Task: estimate the PET-OMat-S (machine-learned potential) result for a neutral Li-site vacancy in LiFeP [P4/nmm] (24-atom supercell, elemental reference states).
Answer: ΔE_f 1.4 eV